{"compound": "Si-N bond scission by aqueous HCl in Si(NHSiH₃)₃-NH₂ (a model cluster for Si3N4)", "system": "extra explicit H2O: 3, etchant: 1 mol/L, preassociated, mechanism: associative", "method": "LC-ωPBE-D3(BJ)/SMD//B3LYP-D4", "remark": "this method missed its lab check", "ΔG of the reactant complex vs. separated reactants (25 °C) [kJ mol⁻¹]": -38.3, "Gibbs energy of activation Δ‡G for TS1 measured from the isolated reactants (formation of the Si-Cl bond, 25 °C) [kJ mol⁻¹]": 10.6, "ΔG of the adduct intermediate with respect to the separate reactants at 25 °C [kJ mol⁻¹]": -5.2, "Gibbs free energy of TS2 (Si–N bond cleavage) relative to the separated reactants at 25 °C [kJ mol⁻¹]": 21.9, "Gibbs free energy of the product complex relative to the separated reactants at 25 °C [kJ mol⁻¹]": -4.4}
{"compound": "4H-silicon carbide", "system": "Si-site S, at the k site of Si, total magnetic moment 1 μ_B for q = -1 and 0 μ_B for q = -2", "method": "r²SCAN", "remark": "one charge would lose its carrier to a band; such values missed their lab check", "PL band width W(0 K) for hole capture by the -2 state [eV]": 0.33}
{"compound": "bct indium", "system": "(100) single crystal, transport along [010], fully diffuse surface scattering (p = 0)", "method": "r²SCAN + a Boltzmann size-effect model", "remark": "not checked against measurements", "line resistivity at 295 K (5 nm CD, aspect ratio 1) [uOhm cm]": 25.5, "line resistivity at 295 K (10 nm CD, aspect ratio 1) [uOhm cm]": 17.3, "line resistivity at 295 K (20 nm CD, aspect ratio 1) [uOhm cm]": 13.4}
{"compound": "isolated zirconium adatom on an unsupported 2H-MoS₂ monolayer", "method": "HSE06", "remark": "the same atoms are lower as another defect; such values missed their lab check", "(0/+) CTL above the VBM [eV]": 1.44, "(0/+) CTL below the CBM [eV]": 0.78, "CTL (+1/0) w.r.t. vacuum [eV]": -4.93, "(-/0) CTL above the VBM [eV]": 2.37, "(-/0) CTL below the CBM [eV]": -0.15, "CTL (0/-1) w.r.t. vacuum [eV]": -4.00}
{"compound": "lutetium monosilicide", "space_group": "Cmcm, orthorhombic", "system": "lattice parameters ordered b > a > c", "method": "PBEsol + Boltzmann transport with electron-phonon scattering", "remark": "the same calculation in r2SCAN missed its lab check", "phonon-limited electrical resistivity along a at 295 K [uOhm cm]": 48.7, "b-axis phonon-limited resistivity at 295 K [uOhm cm]": 29.6, "phonon-limited electrical resistivity along c at 295 K [uOhm cm]": 9.14, "electron-phonon resistivity ρ_e-ph at 295 K (inverse of the orientationally averaged conductivity) [uOhm cm]": 18.3, "carrier mean free path of the electrons at 295 K, as the ρλ product over the electron-phonon resistivity [nm]": 9.00}
{"compound": "aluminum antimonide", "system": "interstitial B", "method": "HSE06", "remark": "a lower state may be missing; the guest may have taken a host atom's site; spin-orbit coupling matters here, and is left out; this method missed its lab check", "(-/+) CTL above the VBM [eV]": 0.92, "(-/+) CTL below the CBM [eV]": 0.84}
{"compound": "amorphous In-Zn mixed oxide with a molar In-to-Zn ratio of 1:5", "system": "Zn atom (bonded to 4 O; 2.98 Å from the defect) at interstitial H (charge +1; as a hydroxyl; nearest metals Zn at 2.4 Å, Zn at 2.5 Å, Zn at 2.6 Å, Zn at 2.6 Å and Zn at 2.7 Å)", "method": "r²SCAN", "remark": "such values missed their lab check; a learned potential made the glass; includes a lasting rearrangement of the glass", "⁶⁷Zn quadrupolar coupling constant C_Q [MHz]": -14.1, "electric field gradient asymmetry parameter": 0.30}
{"compound": "alpha-alumina", "space_group": "R3̄c, rhombohedral", "system": "Al-site Mo, charge +3, atom: Mo with 6 O at 1.83 to 1.99 Å, part of the defect", "method": "r²SCAN ΔSCF", "remark": "such values missed their lab check, which had only other elements", "Mo 3d initial-state CLS vs. Mo_i (q = 0) [eV]": 11.01}